Calculations on NbPt3Si [P4/mbm] with r2SCAN yield a theoretical electronic band gap of 0.00 eV.
Calculations on Sc2HfSi [I-4] with r2SCAN yield a density ρ of 5.94 g/cm3, an E_compound − E_competing phases of 91 meV/atom, an E_coh of 5.25 eV per atom and a density of states at the Fermi level of 0.84 per eV per atom.
With r²SCAN+rVV10, we obtain for BaCuMgAlSe4 [I-4] a density ρ of 4.73 g/cm3 and an E_coh of 4.12 eV per atom.
Calculations on SrCu3O4 [Cmmm] with r²SCAN+U yield a cell volume per atom of 13.3 Å³ per atom.
Calculations on NiSn2Te3 [P21/m] with r²SCAN+rVV10 yield a cell volume per atom of 27.7 Å³ per atom.
With r2SCAN, we obtain for Sr2MoO5 [P21/c] a theoretical minimum vertical gap between the valence and conduction bands of 3.22 eV.
Calculations on Sr2N3H [I41md] with r2SCAN yield a density ρ of 4.11 g/cm3, an E_compound − E_competing phases of 16 meV/atom and an E_coh of 4.10 eV per atom.
Calculations on Fe2Ni2Ir [C2/m] with r2SCAN yield a total magnetic moment per atom of 1.65 Bohr magnetons per atom.
Calculations on Zr2AuIn2 [Pmm2] with r2SCAN yield a density ρ of 9.02 g/cm3, an E_compound − E_competing phases of 45 meV/atom, an E_coh of 4.42 eV per atom and a density of states at the Fermi level of 0.35 per eV per atom.
Calculations on NbS4 [P-1] with r²SCAN+rVV10 yield a cell volume per atom of 21.5 Å³ per atom.
With HSE06, we obtain for Cd4Zn11Co2SnS18 [P3m1] a theoretical minimum vertical gap between the valence and conduction bands of 2.18 eV.
Calculations on In2HfGeTe6 [P3] with r²SCAN+rVV10 yield a density ρ of 6.48 g/cm3, an E_compound − E_competing phases of 68 meV/atom and an E_coh of 3.56 eV per atom.
With r2SCAN, we obtain for Mo3Ge2 [I4/m] a cell volume per atom of 15.1 Å³ per atom.
With r²SCAN+rVV10, we obtain for AgZnBSe3 [Cc] a theoretical minimum vertical gap between the valence and conduction bands of 1.61 eV.
Calculations on Y5C3P [R3] with r2SCAN yield a cell volume per atom of 19.0 Å³ per atom.
Calculations on a (11-20)-oriented surface of Ca5P3 [P63/mcm] with r²SCAN+rVV10 yield a work function Φ of 2.95 eV.